Cu 6-atom cluster on α-cristobalite SiO2(101) with 4.9 Cl per square nanometre, minimum-energy configuration found, non-reacted with the surface
functional: rev-vdW-DF2
remark: the same calculation in r2SCAN+rVV10 missed its lab check; the program warned about an electronic state
ΔE for detaching one adatom to infinite separation on the surface: 2.50 eV